Task: estimate the DFT-PBEsol result for a single Ti adatom on the Zr(0001) surface.
Answer: nearest Zr neighbor distance at the minimum-energy binding site 2.52 Å, perpendicular height over the clean surface's highest atom, in the most favorable site 1.92 Å and adatom local spin magnetic moment, magnitude, by Hirshfeld analysis at the energetically most favourable site 1.33 Bohr magnetons